DFT results

G0W0 with spin-orbit coupling gives rhombohedral RaBaNH (space group R-3m) a theoretical band gap of 2.17 eV. HSE06 gives Li4CuSbO5 (space group C2/m) a theoretical band gap of 3.37 eV.